B2Os2Pr (Fddd, No. 70) by DFT-r2SCAN (remark: 4f moments left out) -> magnetic moment 0.00 μB per atom
ZrBeSi (P63/mmc) by DFT-r2SCAN -> magnetic moment 0.00 μB per atom
CuRh2Sb (Fm-3m, No. 225) by r²SCAN+rVV10 (remark: the magnetic order is undecided) -> magnetic moment 0.05 μB per atom
tantalum(V) oxide (Cmmm, No. 65) by r²SCAN+rVV10 -> magnetic moment 0.00 μB per atom
BiTe2Br4 (P-1) by r²SCAN+rVV10 -> magnetic moment 0.00 μB per atom
Cl4GeI2Pb2 (I4/mmm, No. 139) by r²SCAN+rVV10 -> magnetic moment 0.00 μB per atom
Pt3SrTl2 (P6/mmm, No. 191) by DFT-r2SCAN -> magnetic moment 0.00 μB per atom
AlGeTe3 (P-3m1, No. 164) by r²SCAN+D4 -> magnetic moment 0.00 μB per atom
AsLiMoO6 (R3, No. 146) by DFT-r2SCAN -> magnetic moment 0.00 μB per atom
ZrNI (C2/c) by r²SCAN+D4 -> magnetic moment 0.00 μB per atom
LuNa3O5Ti (P1, No. 1) by DFT-HSE06 -> magnetic moment 0.00 μB per atom
La3S2Te2 (I213, No. 199) by r²SCAN+rVV10 -> magnetic moment 0.00 μB per atom
ordered Ta0.5Nb0.5Se2S (Pm, No. 6) by r²SCAN+rVV10 -> magnetic moment 0.00 μB per atom
barium diazide (R-3m, No. 166) by DFT-r2SCAN -> magnetic moment 0.00 μB per atom
NaAl6Ge (Cmcm) by r²SCAN+rVV10 -> magnetic moment 0.00 μB per atom
Be2F5Rb (P31m, No. 157) by DFT-PBEsol -> magnetic moment 0.00 μB per atom